An N atom (bonded to 4 Ga at 1.92 to 1.97 Å; 3.2 Å from the defect's centre; 6.1 Å into the GaN from the interface at the N face (000-1) of GaN) at an N vacancy (charge -1; 6.2 Å into the GaN from the interface at the N face (000-1) of GaN) in a stack of epitaxial Al$_{0.25}$Ga$_{0.75}$N on GaN(0001) with no misfit strain relaxation was studied in HSE06 ΔSCF (remark: atoms' shifts narrowly missed their lab check; one small model of the interface; the alloy is an ordered stand-in), where its N 1s core-level shift relative to the same atom in the defect-free structure equals -0.62 eV.
Within r2SCAN ΔSCF on r2SCAN+rVV10 geometries, an N atom (in C6H18N3Ti; bonded to 2 C and Ti) of reacted TiCp(NMe2)3 (split into C6H18N3Ti (on Si and Ti) and C5H5 (on Ti)) on pristine C54 TiSi$_2$(001) (areal coverage of 0.64 per square nanometer) (remark: not checked against measurements; the thin slab distorts; the surface is metastable, as it has a lower form; other products may be lower; a charge-transfer final state, so the main line may lie higher) is found to have a core-level N 1s binding-energy shift (relative to N bonded to 2 C and Ti in gaseous TiCp(NMe2)3, after adding the adsorbate-free surface's work function) of -1.13 eV and a final-state (screening) part of the N 1s shift (relative to N bonded to 2 C and Ti in gaseous TiCp(NMe2)3, after adding the adsorbate-free surface's work function) of -1.79 eV.
An N atom (bonded to H and 2 C, and to Ir of the surface) of intact adsorbed HNEtMe on Ir(111), with a quarter layer of O in fcc hollows (2×2) (coverage 0.98 per nm²) was studied in RPBE ΔSCF on r2SCAN+rVV10 geometries (remark: not checked against measurements), where its core-level N 1s binding-energy shift (relative to N bonded to H and 2 C in gaseous HNEtMe, after adding the adsorbate-free surface's work function) equals 0.59 eV.
Within HSE06 ΔSCF on r2SCAN geometries, a vacancy of O next to interstitial H in Si2N2O [Cmc21] (charge +1, atom: N with 3 Si at 1.69 to 1.75 Å, 2.6 Å from the defect) (remark: such values missed their lab check; the H fills the vacancy) is found to have a N 1s core-level binding energy shift from the defect-free crystal of 0.98 eV.
Within RPBE ΔSCF on r2SCAN+rVV10 geometries, an N atom (bonded to 2 C and Zr, and to Mo of the surface; one of 3 alike) of intact adsorbed ZrCp(NMe2)3 on bare Mo(110) (coverage 0.89 per nm²) (remark: not checked against measurements) is found to have a core-level N 1s binding-energy shift (relative to N bonded to 2 C and Zr in gaseous ZrCp(NMe2)3, a mean over 3 such atoms, after adding the adsorbate-free surface's work function) of 0.52 eV.
A Mg dopant on a Si site paired with a Mg dopant on a Si site in beta-Si$_3$N$_4$ [P6$_3$/m, No. 176] (charge -2, atom: N with 1 N at 1.58 Å, 1 Si at 1.76 Å and 2 Mg at 2.03 to 2.04 Å, 2.0 Å from the defect) was studied in HSE06 ΔSCF on r2SCAN geometries (remark: such values missed their lab check), where its N 1s core-level shift relative to the same site in the perfect crystal equals -0.22 eV and its N 1s XPS chemical shift vs. the mean of all nitrogen sites in the defect-free crystal equals -0.53 eV.
Within r2SCAN ΔSCF on r2SCAN+rVV10 geometries, an N atom (bonded to 3 Si, and to Zr of the surface) of intact adsorbed trisilylamine on bare ($\bar{1}$11) surface of monoclinic ZrO$_2$ (areal coverage of 0.75 per square nanometer) (remark: not checked against measurements; at best metastable, as a reacted form is lower) is found to have a N 1s XPS peak shift in binding energy, referenced to N with 3 bonded Si neighbours in SiH$_3$(NSi$_2$H$_6$) vapour of -1.48 eV, a N 1s binding-energy shift excluding final-state relaxation, relative to N coordinated to 3 Si in gaseous SiH$_3$(NSi$_2$H$_6$) of 0.09 eV and a N 1s BE shift due to final-state effects, referenced to N with 3 bonded Si neighbors in SiH$_3$(NSi$_2$H$_6$) vapor of -1.57 eV.
Within RPBE ΔSCF on r2SCAN+rVV10 geometries, an N atom (bonded to 2 C and Zr, and to Al of the surface; one of 2 alike) of intact adsorbed ZrCp(NMe2)3 on pristine aluminum (111) substrate (areal coverage of 0.91 per square nanometer) (remark: not checked against measurements; partly dissociated, with a bond stretched by over 18%) is found to have a core-level N 1s binding-energy shift (relative to N bonded to 2 C and Zr in gaseous ZrCp(NMe2)3, a mean over 3 such atoms, after adding the adsorbate-free surface's work function) of -0.20 eV.
An N atom (in C8H24N4Ta; bonded to 2 C and Ta, and to Si of the surface) of reacted Ta(NMe2)5 (split into C6H18N3Ta (on Si) and 2 × C2H6N (on Si)) on clean Si(100)-p(2×2) with buckled dimers (areal coverage of 0.85 per square nanometer) was studied in PBEsol ΔSCF on r2SCAN+rVV10 geometries (remark: not checked against measurements; other products may be lower), where its N 1s BE shift, ref. N bonded to 2 C and Ta in gaseous Ta(NMe2)5, averaged over 5 such atoms equals 1.08 eV.
An N atom (bonded to 2 H and C, and to Ru of the surface) of intact adsorbed EtNH2 on pristine RuAl(110) (areal coverage of 1.00 per square nanometer) was studied in RPBE ΔSCF on r2SCAN+rVV10 geometries (remark: not checked against measurements), where its core-level N 1s binding-energy shift (relative to N bonded to 2 H and C in gaseous EtNH2, after adding the adsorbate-free surface's work function) equals -0.25 eV.
A Zr dopant on an Al site paired with a native N interstitial in wurtzite AlN (charge -2, atom: N with 5 Al at 1.94 to 2.05 Å, 1 Zr at 2.12 Å and 3 N at 2.28 to 2.31 Å, part of the defect) was studied in HSE06 ΔSCF on r2SCAN geometries (remark: such values missed their lab check), where its N 1s core-level binding energy shift from the defect-free crystal equals -3.11 eV.
An N atom (bonded to 3 H, and to Hf of the surface; donating an H bond to F) of intact adsorbed NH3 on fluorinated m-HfO$_2$($\bar{1}$11) slab with 18.3 F atoms per nm² of surface (areal coverage of 0.76 per square nanometer) was studied in PBEsol ΔSCF on r2SCAN+rVV10 geometries (remark: not checked against measurements; the surface is metastable, as it has a lower form; a bond of the surface opens), where its N 1s XPS peak shift in binding energy, referenced to N with 3 bonded H neighbours in NH$_3$ vapour equals 1.23 eV.
An N atom (bonded to 3 Ga at 1.83 to 1.84 Å; 2.1 Å from the defect's centre; 4.2 Å into the GaN from the interface at the Ga face (0001) of GaN) at a Ga vacancy (charge -3; 3.4 Å into the GaN from the interface at the Ga face (0001) of GaN) in a stack of Al$_2$O$_3$/GaN(0001) stack was studied in r2SCAN ΔSCF on HSE06 geometries (remark: atoms' shifts narrowly missed their lab check; one small model of the interface; the glass has partly ordered; includes a wider rearrangement of the stack), where its ΔBE(N 1s) vs. the interior average of defect-free GaN equals -2.42 eV.
An N atom (bonded to 1 H at 1.01 Å and 3 Ga at 1.93 to 1.95 Å; bonded to the added H; 0.9 Å into the GaN from the interface at the N face (000-1) of GaN) at interstitial H (charge +1; 0.1 Å into the amorphous SiO2 from the interface at the N face (000-1) of GaN) in a stack of polar-oriented GaN with SiO$_2$ overlayers was studied in HSE06 ΔSCF (remark: atoms' shifts narrowly missed their lab check; one small model of the interface), where its N 1s core-level shift relative to the same atom in the defect-free structure equals 0.62 eV.
An N atom (bonded to 2 C and Hf) of intact adsorbed Hf(NEtMe)4 on clean NiSi(010) (Pnma setting, b the shortest axis) (areal coverage of 0.44 per square nanometer) was studied in PBEsol ΔSCF on r2SCAN+rVV10 geometries (remark: not checked against measurements; the thin slab distorts; the surface is metastable, as it has a lower form; a charge-transfer final state, so the main line may lie higher), where its core-level N 1s binding-energy shift (relative to N bonded to 2 C and Hf in gaseous Hf(NEtMe)4, after adding the adsorbate-free surface's work function) equals 0.54 eV.
An N atom (bonded to 3 Si at 1.69 to 1.75 Å; 4.0 Å from the defect's centre; 0.4 Å into the amorphous Si4O5N2 from the interface) at a regular Si-Si bond with added 2 H (charge 0; 1.0 Å into the Si from the interface) in a stack of Si4O5N2 on Si(001) was studied in r2SCAN ΔSCF on HSE06 geometries (remark: atoms' shifts narrowly missed their lab check; one small model of the interface; a bond of the stack has broken), where its N 1s core-level shift relative to the same atom in the defect-free structure equals -0.03 eV.
Within HSE06 ΔSCF on r2SCAN geometries, a N dopant on a P site paired with the In vacancy in zinc-blende InP [F$\bar{4}$3m, No. 216] (charge -3, atom: N with 3 In at 2.12 Å, part of the defect) (remark: such values missed their lab check; one k-point can split like atoms by about 0.3 eV) is found to have a ΔE$_B$(N 1s) relative to N_P (q = 0) of -1.87 eV.